r²SCAN gives the (110) surface plane of KHg2 [Imma] (film 4.3 angstroms in thickness) a work function of 2.67 eV.

LDA predicts that Ta2ZnS4 [P-3m1] (remark: doubtful) has an average DOS within approximately ±0.2 eV of the Fermi level of 0.165 states/eV per atom.

SevenNet-l3i5 (machine-learned potential) predicts that N_O (next to 1 Zr) in Pb2ZrTiO6 (PZT 50/50) [P4mm] (1 out of 24) has a substitutional energy of 4.53 eV.

r²SCAN predicts that a sheet of MoReSe2S2 has an average DOS within approximately ±0.4 eV of the Fermi level of 0.378 states/eV per atom.

PET-MAD-S 1.6+D3(BJ) (machine-learned potential) predicts that zinc-blende aluminum phosphide has a bulk modulus B_0 of 82 GPa. Experimentally, it has a bulk modulus of 95 GPa.

PET-OMat-S+D3(BJ) (machine-learned potential) gives InSc2GaAl2N6 [Cm] an average volume per atom of 12.6 Å³/atom.

MACE-MPA-0 (machine-learned potential) gives CoNi3HfZrSi4 [P2] a polycrystalline shear wave velocity of 3.351 km s⁻¹ and a θ_D from elastic constants of 465.2 K.

GGA-PBEsol gives GaAlAsSb [Cm] an electron band mass of 0.04 m0.

LDA predicts that a sheet of ZrSnS4 [C2/m] (1 layer) has a conduction band minimum below the vacuum level of 6.54 eV.

LDA predicts that the (11-20) surface plane of KScO2 [R-3m] (film 4.8 angstroms in thickness) has an E_surf of 1.49 J/m².

GGA-PBEsol predicts that the (100) surface of KCuS2 [Cmcm] (5.4 Å film) has an E_surf of 0.19 J/m².

r²SCAN gives the (10-10) surface plane of NbReSi [P-62m] (film 5.9 angstroms in thickness) (remark: doubtful: it includes the strain energy of another functional's geometry) an E_surf of 2.85 J/m².